{"compound": "Li3Mg3Ag2", "space_group": "Amm2", "system": "substitutional tin impurity at the lithium site (Sn_Li) (site 1 of 2), 1 out of 12", "method": "DFT (PBE)", "remark": "doubtful: it includes the strain energy of another functional's geometry", "substitution energy [eV]": -0.3}
{"compound": "NbMoSe4", "space_group": "P-6m2", "system": "substitutional indium impurity at the molybdenum site (In_Mo), 1 out of 4", "method": "PET-OMat-S (machine-learned potential)", "remark": "doubtful: it includes the strain energy of another functional's geometry", "substitution energy [eV]": 3.3}
{"compound": "ordered Cd0.5Zn0.5Se", "space_group": "R3m", "system": "substitutional copper impurity at the zinc site (Cu_Zn), 1 out of 7", "method": "PET-OMAD-S (machine-learned potential)", "substitution energy [eV]": 1.4}
{"compound": "Mg2GeSiN4", "space_group": "P21", "system": "B substituting for Si, 1 in 4", "method": "DFT (PBEsol)", "substitution energy [eV]": 3.7}
{"compound": "Ge3Si3N8", "space_group": "Pm", "system": "Sb substituting for Ge (site 3 of 3), 1 in 6", "method": "PET-MAD-S 1.6 (machine-learned potential)", "substitution energy [eV]": 3.3}
{"compound": "KCuH3", "space_group": "I4/mcm", "system": "Rb substituting for K, 1 in 8", "method": "r2SCAN meta-GGA", "substitution energy [eV]": 0.2}
{"compound": "marcasite iron disulfide", "system": "substitutional chlorine impurity at the sulfur site (Cl_S), 1 out of 16", "method": "MACE-MPA-0 (machine-learned potential)", "substitution energy [eV]": 0.7}
{"compound": "yavapaiite-type BaGeP2O8", "system": "substitutional chlorine impurity at the oxygen site (Cl_O) (4-fold site), 1 out of 24", "method": "DFT (PBEsol)", "remark": "doubtful", "substitution energy [eV]": 4.2}
{"compound": "Cd3SSeTe", "space_group": "P1", "system": "substitutional arsenic impurity at the tellurium site (As_Te) (site 1 of 2), 1 out of 4", "method": "DFT (PBE)", "substitution energy [eV]": 1.2}
{"compound": "Sn3S5Se", "space_group": "P3m1", "system": "substitutional arsenic impurity at the sulfur site (As_S) (site 5 of 5), 1 out of 20", "method": "PBE+D3(BJ)", "substitution energy [eV]": 2.0}
{"compound": "ordered Si0.5Ge0.5", "space_group": "R3m", "system": "substitutional gallium impurity at the silicon site (Ga_Si) (next to 4 Si), 1 out of 16", "method": "RPBE", "remark": "doubtful: it includes the strain energy of another functional's geometry", "substitution energy [eV]": 0.5}
{"compound": "calcium fluoride (CaF2)", "space_group": "Fm-3m", "system": "substitutional oxygen impurity at the fluorine site (O_F), 1 out of 16", "method": "r2SCAN meta-GGA", "remark": "doubtful: the cells may differ in a second way, such as a distortion that only some of them made, so their differences needn't come from the stated change", "substitution energy [eV]": 4.9}